First-principles data

InGa5As3Sb3 (space group P3m1), +2.4% biaxial strain in the (0001) plane, other dimensions held
functional: DFT (PBEsol)
mean in-plane stress (negative in compression): 2.965 GPa

ordered Sn1.5Si1.5Pb (space group P3m1), +1% biaxial strain in the (10-10) plane
functional: DFT (PBEsol)
remark: doubtful: the k-mesh, or the interpolation on it, may be too coarse
mean in-plane stress (negative in compression): 0.826 GPa

AgAuSn8 (space group C222), +2% biaxial strain in the (100) plane, other dimensions held
functional: DFT (PBEsol)
mean in-plane stress (negative in compression): 2.403 GPa

Ag3As11 (space group Cm), +1% biaxial strain in the (001) plane
functional: DFT (PBEsol)
remark: doubtful: a label or description may not fit the structure that was computed
mean in-plane stress (negative in compression): 0.718 GPa

ordered Cd0.5Hg0.5S0.5Te0.5 (space group R3m), -3.6% biaxial strain in the (10-10) plane, other dimensions held
functional: DFT (PBEsol)
mean in-plane stress (negative in compression): -4.474 GPa

Sn4Ge7Si (space group P3m1), -3% biaxial strain in the (0001) plane, other dimensions held
functional: BLYP
mean in-plane stress (negative in compression): -3.455 GPa